Calculated properties

| Compound | System | Theory | Remark | Forward activation barrier from the adsorbed reactant [eV] |
|---|---|---|---|---|
| reaction Ru(CF3C(O)CC(CF3)O)(hfac)(CO)2* → Ru(hfac)(CO)2* + CF3C(O)CC(CF3)O* on Ru(0001) | hfac: hexafluoroacetylacetonate | RPBE//rev-vdW-DF2 | close to its periodic image, so may depend on the cell's size | 0.72 |